DFT results

| formula | symmetry | functional | result |
|---|---|---|---|
| cubic radium manganese molybdenum oxide Ra₂MnMoO₆ | No. 225 | r²SCAN+U | energy separation to the next valence band of the same spin 0.02 eV |
| orthorhombic cobalt germanide CoGe | No. 62 | r²SCAN | energy separation to the next valence band of the same spin 0.54 eV |
| pyroxene CaCoGe₂O₆ | - | r²SCAN+U | energy separation to the next valence band of the same spin 0.02 eV |
| orthorhombic rubidium zirconium vanadium fluoride RbZrVF₇ | No. 63 | r²SCAN+U | energy separation to the next valence band of the same spin 0.13 eV |
| monoclinic FeGe₂KO₆ | No. 15 | r²SCAN+U | energy separation to the next valence band of the same spin 0.00 eV |
| orthorhombic potassium titanium fluoride KTiF₄ | No. 62 | r²SCAN+U | energy separation to the next valence band of the same spin 0.00 eV |
| orthorhombic manganese scandium oxide Mn₂ScO₅ | No. 55 | r²SCAN+U | energy separation to the next valence band of the same spin 0.32 eV |
| rhombohedral Mn₂NbO₂₄P₆Ti₃ | No. 146 | r²SCAN+U | energy separation to the next valence band of the same spin 0.02 eV |
| orthorhombic thallium iron molybdenum oxide TlFeMo₂O₈ | No. 62 | r²SCAN+U | energy separation to the next valence band of the same spin 0.00 eV |
| orthorhombic BNi₂O₄ | No. 62 | r²SCAN+U | energy separation to the next valence band of the same spin 0.00 eV |
| K3CeCl6 | R-3 | r²SCAN+U | energy separation to the next valence band of the same spin 2.35 eV; ΔE to VB top of opposite spin 2.35 eV |
| monoclinic thallium lanthanum plutonium telluride Tl₃La₂PuTe₆ | No. 12 | r²SCAN+rVV10 | energy separation to the next valence band of the same spin 0.26 eV |
| monoclinic cesium cerium plutonium telluride Cs₃Ce₂PuTe₆ | No. 12 | r²SCAN+rVV10 | energy separation to the next valence band of the same spin 0.00 eV; ΔE to VB top of opposite spin 0.83 eV |
| monoclinic Ba₂N₂S | No. 15 | r²SCAN+rVV10 | energy separation to the next valence band of the same spin 0.15 eV |
| tetragonal copper manganese oxide Cu₂MnO₄ | No. 141 | r²SCAN+U | energy separation to the next valence band of the same spin 0.11 eV |
| monoclinic Br₂Cl₄K₂Ta | No. 12 | r²SCAN+rVV10 | energy separation to the next valence band of the same spin 2.68 eV |